DFT results

Calculations on ordered In$_{0.25}$Al$_{0.75}$Sb (space group P$\bar{4}$3m, no. 215) with r2SCAN+rVV10 yield an In-projected mean phonon frequency of 121 cm^-1, an Al-projected mean phonon frequency of 273 cm^-1 and a Sb-projected mean phonon frequency of 122 cm^-1.

Calculations on Cs$_{3}$Cu$_{2}$Br$_{5}$ (space group Pnma, no. 62) with r2SCAN+rVV10 yield a Cs-projected mean phonon frequency of 55 cm^-1, a Cu-projected mean phonon frequency of 111 cm^-1 and a Br-projected mean phonon frequency of 89 cm^-1.

Calculations on K3Au3As2 (space group R-3m) with r2SCAN+rVV10 yield a K-projected mean phonon frequency of 105 cm^-1, an Au-projected mean phonon frequency of 72 cm^-1 and an As-projected mean phonon frequency of 156 cm^-1.

Calculations on YMnTeO$_{6}$ (space group C2/c, no. 15) with r2SCAN+U yield an Y-projected mean phonon frequency of 167 cm^-1, a Mn-projected mean phonon frequency of 289 cm^-1, a Te-projected mean phonon frequency of 257 cm^-1 and an O-projected mean phonon frequency of 453 cm^-1.

With DFT (r2SCAN), we obtain for AgPtSbO$_{6}$ (space group P$\bar{3}$1c, no. 163) an Ag-projected mean phonon frequency of 140 cm^-1, a Pt-projected mean phonon frequency of 193 cm^-1, a Sb-projected mean phonon frequency of 211 cm^-1 and an O-projected mean phonon frequency of 448 cm^-1.

Calculations on FeSi2 (space group P4/mmm) with DFT (r2SCAN) yield a Fe-projected mean phonon frequency of 250 cm^-1 and a Si-projected mean phonon frequency of 330 cm^-1.

Calculations on chlorothionite K$_{2}$Cu(SO$_{4}$)Cl$_{2}$ with DFT (r2SCAN) yield a K-projected mean phonon frequency of 121 cm^-1, a Cu-projected mean phonon frequency of 167 cm^-1, a S-projected mean phonon frequency of 663 cm^-1, a Cl-projected mean phonon frequency of 158 cm^-1 and an O-projected mean phonon frequency of 491 cm^-1.

With DFT (r2SCAN), we obtain for Hf$_{2}$Mn (space group Fd$\bar{3}$m, no. 227) a Hf-projected mean phonon frequency of 107 cm^-1 and a Mn-projected mean phonon frequency of 187 cm^-1.

Calculations on NiBi$_{2}$ (space group C2/m, no. 12) with r2SCAN+rVV10 yield a Ni-projected mean phonon frequency of 154 cm^-1 and a Bi-projected mean phonon frequency of 72 cm^-1.

Calculations on blödite-type Na$_{2}$Zn(SO$_{4}$)$_{2}$·4H$_{2}$O with DFT (r2SCAN) yield a Na-projected mean phonon frequency of 178 cm^-1, a Zn-projected mean phonon frequency of 161 cm^-1, a H-projected mean phonon frequency of 1704 cm^-1, a S-projected mean phonon frequency of 676 cm^-1 and an O-projected mean phonon frequency of 472 cm^-1.

With DFT (r2SCAN), we obtain for ZrGa2 (space group Cmmm) a Zr-projected mean phonon frequency of 174 cm^-1 and a Ga-projected mean phonon frequency of 149 cm^-1.

With r2SCAN+U, we obtain for Ca$_{2}$MnRhO$_{6}$ (space group P2$_{1}$/m, no. 11) an average phonon frequency of 341 cm^-1, a θ$_{D}$ (from mean phonon frequency) of 654 K, a largest phonon band gap of 28 cm^-1, a zero-point energy of 63.4 meV atom⁻¹ and a heat capacity per unit mass at constant volume and 298 K of 0.588 J g⁻¹ K⁻¹.

With r2SCAN+rVV10, we obtain for Bi$_{2}$Ge$_{3}$Te$_{6}$ (space group R3m, no. 160) an average phonon frequency of 95 cm^-1, a θ$_{D}$ (from mean phonon frequency) of 183 K, a largest phonon band gap of 0 cm^-1, a zero-point energy of 17.7 meV atom⁻¹ and a heat capacity per unit mass at constant volume and 298 K of 0.192 J g⁻¹ K⁻¹.

Calculations on KBC$_{4}$N$_{4}$ (space group I4$_{1}$/a, no. 88) with DFT (r2SCAN) yield a K-projected mean phonon frequency of 96 cm^-1, a B-projected mean phonon frequency of 816 cm^-1, a C-projected mean phonon frequency of 752 cm^-1 and a N-projected mean phonon frequency of 502 cm^-1.

With DFT (r2SCAN), we obtain for CuAu-ordered Ga$_{0.5}$Al$_{0.5}$As (space group P$\bar{4}$m2, no. 115) a Ga-projected mean phonon frequency of 174 cm^-1, an Al-projected mean phonon frequency of 306 cm^-1 and an As-projected mean phonon frequency of 182 cm^-1.

Calculations on BaAu$_{2}$SnS$_{4}$ (space group C222$_{1}$, no. 20) with r2SCAN+rVV10 yield a Ba-projected mean phonon frequency of 73 cm^-1, an Au-projected mean phonon frequency of 77 cm^-1, a Sn-projected mean phonon frequency of 141 cm^-1 and a S-projected mean phonon frequency of 248 cm^-1.